Computed values

| formula | symmetry | functional | E_f [eV atom⁻¹] |
|---|---|---|---|
| MoNb2N3 | P-6m2 | PBE | -0.87 |